| formula | symmetry | case | method | result |
|---|---|---|---|---|
| ordered Mg$_{0.25}$Zn$_{0.75}$O | P3m1, trigonal | +3% isotropic strain within the (0001) plane | PBE | hole mass (harmonic mean over directions) 0.841 m_e; energy relative to the unstrained cell 13.22 meV/atom; mean in-plane stress, positive in tension 5.548 GPa |
| Ga4PAsSb2 | I-4 | on the lattice of In4PAsSb2 | LDA | lowest optical phonon at the zone centre (negative if imaginary) 73.38 cm⁻¹ |